Calculated properties

hexagonal CaNi6Ge4 (P-6m2, #187)
functional: r²SCAN
electrons per atom (filled shells, Ni 3d): 8.9
band centre from the Fermi level (filled shells, Ni 3d): -2.22 eV
electrons per atom (filled shells, Ge 4s): 1.5
band centre from the Fermi level (filled shells, Ge 4s): -9.50 eV
electrons per atom (filled shells, Ge 4p): 3.2
band centre from the Fermi level (filled shells, Ge 4p): -4.07 eV

Li3NiFe3O8 (R-3m)
functional: r2SCAN+U
volume: 9.5 Å³ per atom

Li3USn2S6 (C2/m)
functional: r2SCAN shifted to the HSE06 gap
refractive index at 589 nm (nearly perpendicular to the ab plane): 2.78
refractive index at 589 nm (along b): 3.31
refractive index at 589 nm (at 3° from a): 3.40

orthorhombic Sc3Ag (Imma, #74)
functional: r²SCAN
absorption of a small sphere in water (400 to 700 nm): 19 μm²/μm³
absorption of a small sphere in water (700 to 1350 nm): 5.5 μm²/μm³

monoclinic Ca3PtGe3 (C2/m, #12)
functional: r²SCAN
interband ε2 (3 eV): 13
interband ε2 (5 eV): 7.0

monoclinic EuZnB5O10 (P2_1/c, #14)
functional: r2SCAN shifted to the HSE06 gap
onset of direct absorption at 1 per μm: 3.16 eV
calculated onset above band gap: 0.03 eV
onset of direct absorption at 10 per μm: 3.25 eV
direct absorption at 589 nm: 0.00 per μm
efficiency of an ideal solar cell 0.5 μm thick by direct absorption: 3.0 %

Rb2U2SnTe6 (C2/m)
functional: r2SCAN+rVV10
electron mass (along a): 1.1 m_e

triclinic C5H16N2O10Te2V2 (P-1, #2)
functional: r2SCAN+U+rVV10
nearest neighbours (N–H): 1.03 Å
nearest neighbours (H–C): 1.09 Å
nearest neighbours (V–O): 1.63 Å
nearest neighbours (H–O): 1.74 Å
nearest neighbours (O–Te): 1.89 Å

orthorhombic Ca5LaPt6 (Cmmm, #65)
functional: r²SCAN
energy of formation: -0.99 eV per atom

orthorhombic silver sulphide (Ama2, #40)
functional: r²SCAN
distance to the next valence band: 0.00 eV

tetragonal Sr2Pd4AgSn3 (P-4m2, #115)
functional: r²SCAN
states at Fermi level with spin-orbit coupling: 0.46 per eV per atom

tetragonal FeNiIrZn (I-4m2, #119)
functional: r²SCAN
wavelength (dip in reflectance): 660 nm
reflectance (dip in reflectance): 56 %

orthorhombic Hf5Ir6Zn (Immm, #71)
functional: r²SCAN
states at Fermi level with spin-orbit coupling: 0.41 per eV per atom
cohesive energy with spin-orbit coupling: 6.74 eV/atom

cubic Ac2MgRuO6 (Fm-3m, #225)
functional: r2SCAN shifted to the HSE06 gap
direct absorption at 589 nm: 82 per μm
efficiency of an ideal solar cell 0.5 μm thick by direct absorption: 13.2 %

tetragonal Zr3Ni2Ru (P4/mmm, #123)
functional: r²SCAN
mean Bader basin volume (Zr): 14.1 Å³
mean Bader basin volume (Ni): 18.3 Å³
mean Bader basin volume (Ru): 21.3 Å³

Eu2GeB2O8 (Pbcn)
functional: r²SCAN
calculated band gap: 0.30 eV

orthorhombic Ni2SbTe (Pbcm, #57)
functional: r²SCAN
resistivity times mean free path along worst axis: 16.0 ×10⁻¹⁶ Ω m²

monoclinic RbPbVS4 (P2_1/m, #11)
functional: HSE06
calculated least direct gap: 2.50 eV
calculated band gap with spin-orbit coupling: 2.36 eV
calculated least direct gap with spin-orbit coupling: 2.42 eV

tetragonal La5Zn2Bi (I4/mcm, #140)
functional: r²SCAN
resistivity times mean free path along worst axis: 42.0 ×10⁻¹⁶ Ω m²
spin polarisation of current: -5 %

Mo2Co3Si Laves phase
functional: r²SCAN
permittivity at 633 nm (ε1): 5.0
permittivity at 633 nm (ε2): 35

tetragonal Sr2ZnAl4Si3 (P-4m2, #115)
functional: r²SCAN
volume: 20.6 Å³ per atom

monoclinic HfZrTiNi3PdAs4 (Pm, #6)
functional: r²SCAN
states at the Fermi level per eV per atom of its element (As 4p): 0.061

triclinic Hg2HfCl5 (P-1, #2)
functional: r2SCAN+rVV10
electrons per atom (filled shells, Hg 5d): 10
band centre from the Fermi level (filled shells, Hg 5d): -6.38 eV
electrons per atom (filled shells, Hf 5d): 2.4
electrons per atom (filled shells, Cl 3p): 5.4
band centre from the Fermi level (filled shells, Cl 3p): -3.56 eV

cubic antiperovskite Sr3AsN
functional: r2SCAN+rVV10
mean Bader charge (Sr): 1.37 e
mean Bader charge (As): -2.09 e
mean Bader charge (N): -2.03 e

tetragonal La2Pd4Sb3P (P-4m2, #115)
functional: r²SCAN
nearest neighbours (Pd–P): 2.57 Å
nearest neighbours (Pd–Sb): 2.57 Å
nearest neighbours (La–Sb): 3.39 Å

rhombohedral SrAg9Bi2 (R-3m, #166)
functional: r²SCAN
quadrupole coupling size (Bi): 251 MHz
highest NQR line (Bi): 41.9 MHz

elpasolite Cs2NaCeCl6
functional: r2SCAN+U
electron density of states mass: 20 m_e
effective density of conduction states at 300 K: 2.3e+21 per cm³
distance to the next conduction band of its spin: 0.00 eV
distance to the conduction bottom of the other spin: 0.85 eV
hole density of states mass: 24 m_e
effective density of valence states at 300 K: 2.9e+21 per cm³

Ba6Ga2O (P21/c)
functional: r²SCAN
nearest neighbours (Ba–O): 2.75 Å
nearest neighbours (Ba–Ga): 3.33 Å

monoclinic zirconium tungstate (C2/m, #12)
functional: r2SCAN+rVV10 shifted to the HSE06 gap
onset of direct absorption at 1 per μm: 4.94 eV
calculated onset above band gap: 0.16 eV
onset of direct absorption at 10 per μm: 5.19 eV
direct absorption at 589 nm: 0.00 per μm
efficiency of an ideal solar cell 0.5 μm thick by direct absorption: 0.0 %

K2Bi2SnS6 (C2/m)
functional: r2SCAN+rVV10
electrons per atom (filled shells, K 3p): 6.0
band centre from the valence band top (filled shells, K 3p): -13.43 eV
electrons per atom (filled shells, Bi 6s): 2.0
band centre from the valence band top (filled shells, Bi 6s): -9.70 eV
electrons per atom (filled shells, Bi 6p): 2.2
electrons per atom (filled shells, Sn 5s): 1.2

tetragonal Ca5Pd2Bi (I4/mcm, #140)
functional: r²SCAN
plasma frequency: 2.28 eV
rms Fermi velocity: 3.48 ×10⁵ m/s
resistivity times mean free path: 34.4 ×10⁻¹⁶ Ω m²
lowest plasma frequency: 1.85 eV
highest plasma frequency: 2.46 eV
resistivity times mean free path along best axis: 29.7 ×10⁻¹⁶ Ω m²

monoclinic Cm(OH)2Br (P2_1/m, #11)
functional: r²SCAN
sizes of spin moments (with spin-orbit coupling, Cm): 6.31 μB